When carbon dioxide (CO2) (space group P42/mnm) is calculated with SevenNet-l3i5+D3(BJ) (machine-learned potential), the lowest ω_opt(Γ) (< 0 if imaginary) is 87.85 1/cm.
We ran SevenNet-0 (machine-learned potential) on NbW4Mo2 (space group Cm) and found that its lowest ω_opt(Γ) (< 0 if imaginary) is 47.67 1/cm.